First-principles data

MgZnSe2 in P-4m2, P on Mg's site, an ordered alloy, with the pure elements as reservoirs by HSE06 (remark: not checked against measurements) → ΔEf(q = -1) with the Fermi energy at the VBM 7.39 eV
ordered ZnSe0.25S0.75 in P-43m, cubic, germanium substitutional on sulfur (Ge(S)), chemically ordered alloy, elemental reservoirs (Δμi = 0 for all species) by HSE06 (remark: not checked against measurements) → ΔEf(q = -2) with the Fermi energy at the VBM 8.88 eV
ordered GeSe0.75S0.25 in P-1, triclinic, iodine substitutional on selenium (I(Se)), ordered alloy phase, Wyckoff 2i, CN = 3 (Ge), d_avg = 2.57 Å, growth giving the lowest defect E_f, element-referenced chemical potentials I: -1.06 eV, Se: -0.48 eV by r2SCAN+rVV10 with HSE06 band edges (remark: not checked against measurements) → ΔEf(q = +1) with the Fermi energy at the VBM 0.83 eV, ΔEf(q = -1) with the Fermi energy at the VBM 3.39 eV, formation energy ΔEf with the Fermi level at the center of the bandgap 1.56 eV
AlSb in F-43m, K on Al's site, in the growth that favours it most, with chemical potentials relative to the elements of -1.21 eV for K and -0.43 eV for Al by r2SCAN+rVV10 with HSE06 band edges (remark: not converged with the cell's size; the defect may not keep this charge in a larger cell; not checked against measurements) → ΔEf(q = +1) with the Fermi energy at the VBM 3.29 eV